Calculated properties

Crystal & Space group & Case & Theory & Remark & Principal ⁹¹Zr hyperfine value (smallest in size) [MHz] & Principal ⁹¹Zr hyperfine value (middle in size) [MHz] & Principal ⁹¹Zr hyperfine value (largest in size) [MHz] \\
\hline
monoclinic ZrO2 & P21/c & Ta_Zr-O_i complex, charge 0, spin 1/2, about C1 symmetry, nucleus: Zr with 7 O at 2.06 to 2.30 Å, 3.12 Å from the atom with the most spin & HSE06 & this charge is never the stable one; the isotropic part is numerically unsure by about 3 MHz; the isotropic part lacks core polarization & 6.01 & 6.32 & 6.85 \\
ordered Hf0.5Zr0.5O2 & Pc & Al_Hf-Ti_Hf complex, polar orthorhombic phase, Hf and Zr in alternate (001) planes, charge 0, spin 1/2, about C1 symmetry, nucleus: Zr with 7 O at 2.05 to 2.34 Å, 3.57 Å from the atom with the most spin & HSE06 & a lower, rearranged state exists; the isotropic part is numerically unsure by about 3 MHz; the isotropic part lacks core polarization & 1.65 & 2.61 & 2.93 \\
wurtzite AlN & P63mc & Zn_Al-Zr_Al complex, charge -1, spin 1/2, about Cs symmetry, nucleus: Zr with 5 N at 1.99 to 2.70 Å, part of the defect and with the most spin & HSE06 & hardly checked against measurements for such a metal; much of the isotropic part may be the PAW potential's error; the isotropic part is numerically unsure by about 3 MHz; the orbital term is left out, and may be large; the isotropic part lacks core polarization & 79.4 & 80.4 & 138 \\